DFT results

MnBa3Ge2O8 (space group No. 164), neutral Ba vacancy (23-fold site), 28 atoms per supercell by LDA => net spin magnetic moment per cell 8 μ_B, maximum local spin moment 3.778 μ_B
CuAcTeO6 (space group No. 149) by MACE-MPA-0 (machine-learned potential) (remark: without LO-TO splitting) => highest Γ-point phonon frequency 646 cm-1
SnIn2Br2I2 (space group No. 12), (110) facet, d_slab = 12.4 Å by optB86b-vdW (remark: doubtful: it includes the strain energy of another functional's geometry) => γ_surf 0.2 J/m^2
Sc5GeS4, (110) slab, ~12 Å thick ({210} of the parent cubic lattice), outermost Sc replaced by Y by HSEsol+SOC => calculated band gap 0.0 eV